{"formula": "m-HfO2(-111) surface with mixed hydroxylation, 2.3 bridging and 2.3 terminal OH per nm²", "case": "reaction O-H* + O-Zr(NMe2)3* → (O)2Zr(NMe2)2* + HNMe2 (later ligand exchange; following O-H* + Zr(NMe2)4 → O-Zr(NMe2)3* + HNMe2; the grafted Zr is bonded to two O of the surface), surface supercell of 1.31 nm²", "xc": "r2SCAN+rVV10", "remark": "this method missed its lab check on barriers; other bonds change too", "reverse reaction barrier relative to the adsorbed product state [eV]": 0.78}
{"formula": "O₂Si-back-bonded Si dangling bond near the SiO2/Si(001) interface of model 2", "case": "0.9 Å into the amorphous SiO2 from interface 1, total charge 0, reaction: Si-F → bare Si + F in a nearby bond", "xc": "HISS", "remark": "one path at one site in one model; a route with other bond changes is lower; the end is hardly a minimum; not checked against measurements", "E_a,rev [eV]": 0.00}